InCdCrBr6 (space group P312) | SevenNet-l3i5 (machine-learned potential) (remark: without LO-TO splitting) | ω_max(Γ) 249 1/cm
Cu1 Ga2 Ti6 (space group P6̄2m) | MACE-MPA-0 (machine-learned potential) (remark: without LO-TO splitting) | ω_max(Γ) 233 1/cm
L10 NiFe, [110] axis strained uniaxially by +2.25% | vdW-DF2 (remark: without LO-TO splitting) | ω_max(Γ) 252 1/cm
Hf1 Ni1 Si4 Zr2 (space group Pm) | MACE-MPA-0 (machine-learned potential) (remark: without LO-TO splitting) | ω_max(Γ) 395 1/cm
Al1 As5 Ga4 (space group I4̄), +1.5% (001) biaxial strain | DFT (PBEsol) (remark: without LO-TO splitting) | ω_max(Γ) 339 1/cm
C₈H₁₀ (space group Pbca) | PET-OMat-S+D3(BJ) (machine-learned potential) (remark: without LO-TO splitting) | ω_max(Γ) 3360 1/cm
FePd (space group R-3m) | DFT (PBEsol) (remark: without LO-TO splitting) | ω_max(Γ) 245 1/cm
Ce1 Cs2 I6 (space group P3̄m1) | SevenNet-0 (machine-learned potential) (remark: without LO-TO splitting) | ω_max(Γ) 129 1/cm
Cu1 Fe1 P2 Sr2 (space group P6̄m2) | PET-OMat-S (machine-learned potential) (remark: not the ground state; without LO-TO splitting) | ω_max(Γ) 293 1/cm
monoclinic cadmium metasilicate | DFT (PBEsol) (remark: without LO-TO splitting) | ω_max(Γ) 1102 1/cm
Fe1 Mn3 Ni4 (space group P2/m) | PET-OMat-S (machine-learned potential) (remark: without LO-TO splitting) | ω_max(Γ) 285 1/cm
Mg4Sc2N (space group I4/mmm) | PET-OMat-S (machine-learned potential) (remark: without LO-TO splitting) | ω_max(Γ) 595 1/cm
Mo2TiSiC4 (space group P3m1) | PET-MAD-S 1.6 (machine-learned potential) (remark: without LO-TO splitting) | ω_max(Γ) 723 1/cm
Ba1 Mo1 Se3 (space group Pm3̄m) | PET-MAD-S 1.6 (machine-learned potential) (remark: without LO-TO splitting) | ω_max(Γ) 226 1/cm
Au3 Ga1 Mn1 (space group P2₁/m) | DFT (PBEsol) (remark: without LO-TO splitting) | ω_max(Γ) 194 1/cm
Pt2GeSi (space group P4/nmm) | PET-OMat-S (machine-learned potential) (remark: without LO-TO splitting) | ω_max(Γ) 399 1/cm
Ga3 Pd2 (space group P6₃/mmc) | PET-OMat-S (machine-learned potential) (remark: without LO-TO splitting) | ω_max(Γ) 183 1/cm
In1 Na4 Sc1 Te8 Y2 (space group C2/m) | MACE-MPA-0 (machine-learned potential) (remark: without LO-TO splitting) | ω_max(Γ) 184 1/cm
montroydite (HgO) (space group Pnma), +0.75% uniaxial strain along [100] | PBEsol+D3(BJ) (remark: doubtful: it relaxed to a cell whose proportions differ from the given one's by over 8%; without LO-TO splitting) | ω_max(Γ) 459 1/cm
Al2 C1 S1 (space group I4̄2d) | DFT (PBEsol) (remark: without LO-TO splitting) | ω_max(Γ) 762 1/cm
Ba5 Hg1 (space group C2/m) | DFT (PBEsol) (remark: without LO-TO splitting) | ω_max(Γ) 85 1/cm
Ta3Nb4 (space group I4/mmm) | DFT (r2SCAN) (remark: without LO-TO splitting) | ω_max(Γ) 202 1/cm
Sb1 Ta5 (space group P6̄2m) | DFT (PBEsol) (remark: without LO-TO splitting) | ω_max(Γ) 186 1/cm
Ba1 O9 Sr2 Ti3 (space group P4/mmm), +3% (100) biaxial strain, out-of-plane dimension fixed | DFT (PBEsol) (remark: without LO-TO splitting) | ω_max(Γ) 671 1/cm